First-principles data

With r2SCAN, we obtain for an orthorhombic Ba1 Ge2(101) slab (Pnma, no. 62) (terminated by 2 Ge, with Ba beneath) a γ_surf of 0.61 J/m2. With r²SCAN+U, we obtain for a monoclinic Ni2 O7 V2(100) slab (P21/c, no. 14) (O-terminated, with O beneath) a γ_surf of 0.85 J/m2. Calculations on a monoclinic Al1 Ca2 O6 Sb1(10-1) slab (P21/c, no. 14) (terminated by 2 O, with O beneath) with r2SCAN yield a γ_surf of 1.63 J/m2. With r2SCAN, we obtain for a monoclinic Hf1 O8 Sr1 V2(11-2) slab (C2/m, no. 12) (O-terminated, with O beneath) a γ_surf of 0.61 J/m2. With r2SCAN, we obtain for an orthorhombic Ge1 O4 Ti1(010) slab (Cmmm, no. 65) (O-terminated, with TiGeO2 beneath) a γ_surf of 1.12 J/m2. With r2SCAN, we obtain for a calcite-type AlBO3(01-18) slab (O-terminated, with AlBO beneath) a γ_surf of 1.37 J/m2. With r²SCAN+rVV10, we obtain for the (0001) surface of ZrMo2O8 (P-3m1) (ending in O over Mo) a γ_surf of 0.25 J/m2. Calculations on a cubic Al12 Mn1(110) slab (Im-3, no. 204) (Al-terminated, with 2 Al beneath) with r2SCAN yield a γ_surf of 1.30 J/m2. Calculations on the (150) surface of Sr3Bi2O (Cmcm) (ending in O over Bi) with r²SCAN+rVV10 yield a γ_surf of 0.61 J/m2. Calculations on a hexagonal Al2 Mn1 Si1(0001) slab (P63/mmc, no. 194) (Al-terminated, with MnSi beneath) with r2SCAN yield a γ_surf of 1.57 J/m2. Calculations on the (11-20) surface of Sr6CaZr(BO3)6 (R-3) (ending in O over half a plane of Sr and Sr) with r2SCAN yield a γ_surf of 0.92 J/m2. With r2SCAN, we obtain for the (010) surface of Hf2ZrN (Cmmm) (ending in Hf over ZrN) a γ_surf of 2.57 J/m2.